DFT results

Zn7Se4S2Te (space group Cm) (+1.8% shear strain between [001] and [010]) was studied in GGA-PBEsol (remark: without LO-TO splitting), where its top zone-centre optical mode equals 321 cm⁻¹.
Within PET-OMAD-S (machine-learned potential), hexagonal NiHf₆Ge₂ (space group P-62m) (uniaxial strain ε = -0.5% along [0001]) (remark: without LO-TO splitting) is found to have a top zone-centre optical mode of 226 cm⁻¹.
rhombohedral Ga₂InBP₄ (space group R3m) was studied in GGA-PBEsol (remark: without LO-TO splitting), where its top zone-centre optical mode equals 708 cm⁻¹.
rhombohedral Ga₄InP₄Sb (space group R3m) (under +2.25% shear between [11-20] and [1-100]) was studied in PET-MAD-S 1.6 (machine-learned potential) (remark: without LO-TO splitting), where its top zone-centre optical mode equals 381 cm⁻¹.
tetragonal Pb₃Zn₂Te₅ (space group I-4m2) (constrained to the Zn₂Hg₃Te₅ lattice) was studied in r²SCAN (remark: without LO-TO splitting), where its top zone-centre optical mode equals 221 cm⁻¹.
trigonal CrAu₂O₂ (space group P-3m1) ((0001)-plane biaxial strain: +1%) was studied in GGA-PBEsol (remark: without LO-TO splitting), where its top zone-centre optical mode equals 551 cm⁻¹.
hexagonal Zr₂N₂Te (space group P6₃/mmc) ((0001)-plane biaxial strain: -1%) was studied in HSE (remark: without LO-TO splitting), where its top zone-centre optical mode equals 614 cm⁻¹.
Within r²SCAN, monoclinic Ca₄TeSF₄ (space group C2/m) (remark: without LO-TO splitting) is found to have a top zone-centre optical mode of 350 cm⁻¹.
Within HSE, monoclinic Tl₃TeBr (space group C2/m) ((100)-plane biaxial strain: +3%) (remark: without LO-TO splitting) is found to have a top zone-centre optical mode of 97 cm⁻¹.
Sc2SnSe (space group R-3m) was studied in GGA-PBEsol (remark: without LO-TO splitting), where its top zone-centre optical mode equals 290 cm⁻¹.
Tl2ICl (space group Amm2) (-1% biaxial strain in the (001) plane) was studied in rVV10 (remark: without LO-TO splitting), where its top zone-centre optical mode equals 103 cm⁻¹.
Within BEEF-vdW, D022 TaAl3 (space group I4/mmm) (+1% biaxial strain in the (001) plane) (remark: without LO-TO splitting) is found to have a top zone-centre optical mode of 338 cm⁻¹.